{"formula": "a free-standing (110) film of 5 cation layers cut from monoclinic (P21/c) HfO2", "case": "bare", "xc": "r2SCAN+rVV10", "remark": "not checked against measurements", "⟨M–O⟩ bond length of 2-coordinated O at the higher-vacuum-level termination [Å]": 2.01, "average Bader charge of O bonded to 2 cations at the surface with the higher vacuum level [e]": -1.25, "⟨M–O⟩ bond length of 3-coordinated O at the higher-vacuum-level termination [Å]": 2.16, "average Bader charge of O bonded to 3 cations at the surface with the higher vacuum level [e]": -1.34}
{"formula": "free-standing (111) slab of polar orthorhombic (Pca21) ZrO₂ with 5 cation layers", "case": "polar axis ∥ c, biaxial strain ε = +1.5%, uncapped", "xc": "r2SCAN+rVV10", "remark": "not checked against measurements", "average bond length of 2-fold coordinated O at the negative polar surface [Å]": 2.01, "mean Bader charge on O atoms coordinated to 2 cations on the negatively poled surface [e]": -1.26, "average bond length of 3-fold coordinated O at the negative polar surface [Å]": 2.17, "mean Bader charge on O atoms coordinated to 3 cations on the negatively poled surface [e]": -1.34, "average bond length of 4-fold coordinated O at the negative polar surface [Å]": 2.22, "mean Bader charge on O atoms coordinated to 4 cations on the negatively poled surface [e]": -1.34}